With r2SCAN-D4/SMD//B3LYP-D4, we obtain for the aqueous cleavage of the B-O bond of B(OH)2-OSi(OH)3 (a cluster model of borosilicate glass) by acetic acid (plus 3 explicit H2O, etchant conc. 1 M, proceeding associatively) (remark: this method missed its lab check; the change with temperature is unreliable) a log10 of the Eyring rate constant per bond (s⁻¹) at 80 °C and 1 M etchant of 2.6.
With LC-ωPBE-D3(BJ)/SMD//B3LYP-D4, we obtain for the oxidation of the Ge–Si bond in the SiGe cluster model Ge(SiH3)(OH)2-SiH3 by H2O2 in aqueous solution (microsolvated by 4 additional H2O, c(etchant) = 1 mol/L, oxidation in multiple steps) (remark: this method missed its lab check; the change with temperature is unreliable; ωB97M-V's barriers for Ge and SiGe are far above those from measured etch rates) a log10 of the Eyring rate constant per bond (s⁻¹) at 80 °C and 1 M etchant of -6.9.
Calculations on OH⁻-induced splitting of Si(GeH3)F2-GeH3 (SiGe model cluster) at its Si–Ge bond under aqueous conditions (plus 3 explicit H2O, etchant conc. 1 M, proceeding associatively) with r2SCAN-D4/SMD//B3LYP-D4 (remark: this method missed its lab check; the change with temperature is unreliable; rough, as its top isn't a saddle; ωB97M-V's barriers for Ge and SiGe are far above those from measured etch rates) yield a log10 of the Eyring rate constant per bond (s⁻¹) at 80 °C and 1 M etchant of 5.8.
Calculations on the H3PO4-aided aqueous reaction of water with the SiO2 model cluster Si(OSiH3)2Cl-OSiH3 that breaks the Si–O bond (plus 3 explicit H2O, etchant conc. 1 M, proceeding associatively) with PBE0-D3(BJ)/SMD//B3LYP-D4 (remark: this method missed its lab check; the change with temperature is unreliable) yield a log10 of the Eyring rate constant per bond (s⁻¹) at 80 °C and 1 M etchant of -0.4 and a log10 of the Eyring rate constant per bond (s⁻¹) at 160 °C and 1 M etchant of -0.2.
Calculations on hydrolytic Si–N scission by liquid H2O in a Si(OH)3-NH2 cluster representing silicon nitride (1 further explicit water, in pure water, associative path) with PBE0-D3(BJ)/SMD//B3LYP-D4 (remark: this method missed its lab check; the change with temperature is unreliable; ωB97M-V's Si-N barriers are far below those from measured etch rates) yield a lg(k/s⁻¹) per bond from Eyring theory in pure H2O at 80 °C of 2.7 and a lg(k/s⁻¹) per bond from Eyring theory in pure H2O at 160 °C of 3.0.
Calculations on SiF3-OGe(OH)3 + F⁻(aq) (Si–O cleavage, SiGe oxide cluster model) (plus 3 explicit H2O, etchant conc. 1 M, proceeding associatively) with ωB97M-V/C-PCM//B3LYP-D4 (remark: this method missed its lab check; the change with temperature is unreliable) yield a log10 of the Eyring rate constant per bond (s⁻¹) at 80 °C and 1 M etchant of 5.1.
With DLPNO-CCSD(T)/CBS//B3LYP-D4 plus ωB97M-V/SMD solvation, we obtain for the aqueous cleavage of the Si-As bond of SiH2(OH)-AsH2 (a cluster model of arsenic-doped silicon) by HF (plus 3 explicit H2O, etchant conc. 1 M, proceeding associatively) (remark: this method missed its lab check; the change with temperature is unreliable) a log10 of the Eyring rate constant per bond (s⁻¹) at 80 °C and 1 M etchant of 0.9.
With ωB97M-V/C-PCM//B3LYP-D4, we obtain for aqueous-phase silicon–nitrogen bond scission by two HF in silicon nitride modeled as the SiF3-NHSiH3 cluster (with 3 extra water molecules treated explicitly, 1 mol L⁻¹ preassembled etchant, via an associative pathway) (remark: this method missed its lab check; the change with temperature is unreliable; rough, as its top isn't a saddle; ωB97M-V's Si-N barriers are far below those from measured etch rates) a decadic logarithm of the Eyring–Polanyi rate per bond in s⁻¹ at 80 °C with the pre-formed etchant complex at 1 mol dm⁻³ of 4.9.
Calculations on the aqueous cleavage of the As-O bond of As(OH)2-OAs(OH)2 (a cluster model of the native oxide of a III-V compound of As) by water (3 further explicit waters, in pure water, associative path) with r2SCAN-D4/SMD//B3LYP-D4 (remark: this method missed its lab check; the change with temperature is unreliable) yield a lg(k/s⁻¹) per bond from Eyring theory in pure H2O at 80 °C of 1.2 and a lg(k/s⁻¹) per bond from Eyring theory in pure H2O at 160 °C of 2.0.
Calculations on the scission by HF(aq) with CH3COOH(aq) of the Si–N bond in the Si(OH)3-NH2 cluster model of SiN_x (with 3 extra water molecules treated explicitly, 1 mol L⁻¹ preassembled etchant, via an associative pathway) with ωB97M-V/C-PCM//B3LYP-D4 (remark: this method missed its lab check; the change with temperature is unreliable; ωB97M-V's Si-N barriers are far below those from measured etch rates) yield a decadic logarithm of the Eyring–Polanyi rate per bond in s⁻¹ at 80 °C with the pre-formed etchant complex at 1 mol dm⁻³ of 10.6.
Calculations on the cleavage of the Sc–O bond by aqueous F⁻ in the ScF2(H2O)-OSc(OH)2(H2O) cluster model of Sc2O3 (pathway with the entering group first bound to the metal, at 1 M etchant with 3 more explicit waters) with LC-ωPBE-D3(BJ)/SMD//B3LYP-D4 (remark: this method missed its lab check; the change with temperature is unreliable; the metal has fewer neighbors than in many solids, so may react far more easily than its film; the metal may hold too few waters; ωB97M-V's barriers on metals are below measured ones; forms with a further bridge, which can be much lower, were left out) yield a log10 of the Eyring rate constant per bond (s⁻¹) at 80 °C and 1 M etchant of 5.2.
Calculations on the aqueous cleavage of the Sn-O bond of Sn(OH)3-OSi(OH)3 (a cluster model of a silicate of Sn) by water (+3 explicit H2O, pure H2O, hydrolysis) with LC-ωPBE-D3(BJ)/SMD//B3LYP-D4 (remark: this method missed its lab check; the change with temperature is unreliable; rough, as its top isn't a saddle; the metal has fewer neighbors than in many solids, so may react far more easily than its film; the metal may hold too few waters; ωB97M-V's barriers on metals are below measured ones; forms with a further bridge, which can be much lower, were left out) yield a lg(k/s⁻¹) per bond from Eyring theory in pure H2O at 80 °C of 5.8 and a lg(k/s⁻¹) per bond from Eyring theory in pure H2O at 160 °C of 6.9.
Calculations on the aqueous Si(SiH3)F2-SiH3 + H2O reaction assisted by NH3 (Si–Si cleavage in a cluster model of silicon) (plus 3 explicit H2O, etchant conc. 1 M, proceeding associatively) with PBE0-D3(BJ)/SMD//B3LYP-D4 (remark: this method missed its lab check; the change with temperature is unreliable) yield a log10 of the Eyring rate constant per bond (s⁻¹) at 80 °C and 1 M etchant of 6.3.
Calculations on the aqueous cleavage of the Si-F bond of SiH3-F by OH⁻ (3 further explicit waters, etchant at 1 mol/L, associative path) with ωB97M-V/C-PCM//B3LYP-D4 (remark: this method missed its lab check; the change with temperature is unreliable; rough, as its top isn't a saddle) yield a log10 of the Eyring rate constant per bond (s⁻¹) at 80 °C and 1 M etchant of 6.7.
Calculations on the breaking of the Si-C bond in a cluster model of SiC or SiCO, SiF3-CH2SiH3, through acid hydrolysis with H3O⁺ in water (plus 3 explicit H2O, etchant conc. 1 M, proceeding associatively) with r2SCAN-D4/SMD//B3LYP-D4 (remark: this method missed its lab check; the change with temperature is unreliable; probably too high, as the hydronium must stay beside the bond) yield a log10 of the Eyring rate constant per bond (s⁻¹) at 80 °C and 1 M etchant of -13.4 and a log10 of the Eyring rate constant per bond (s⁻¹) at 160 °C and 1 M etchant of -10.6.
With LC-ωPBE-D3(BJ)/SMD//B3LYP-D4, we obtain for the aqueous cleavage of the Ga-As bond of Ga(OH)2(H2O)-AsH2 (a cluster model of GaAs) by acid hydrolysis with H3O⁺ (no further explicit waters, etchant at 1 mol/L, hydrolysis) (remark: this method missed its lab check; the change with temperature is unreliable; the metal has fewer neighbors than in many solids, so may react far more easily than its film; the metal may hold too few waters; with so few waters the separated reactants lie too high, so the etchant seems too reactive; ωB97M-V's barriers on metals are below measured ones) a log10 of the Eyring rate constant per bond (s⁻¹) at 80 °C and 1 M etchant of 3.6 and a log10 of the Eyring rate constant per bond (s⁻¹) at 160 °C and 1 M etchant of 5.5.